{"formula": "amorphous phase of InGaZnO4 (3 K/ps quench)", "case": "In atom (bonded to 6 O at 2.13 to 2.33 Å), quenched, defect-free, sample ID 8", "xc": "r2SCAN with semicore states", "remark": "such values missed their lab check, which had only other elements; a learned potential made the glass", "¹¹⁵In C_Q [MHz]": -155}